crystal; symmetry; method; remark; result
C2 Mo1; P6222; PET-MAD-S 1.6 (machine-learned potential); without LO-TO splitting; highest Γ-point phonon frequency 724 cm⁻¹
TiVO4; Cmmm; LDA; -; net magnetic moment μ 0.16 Bohr magnetons per atom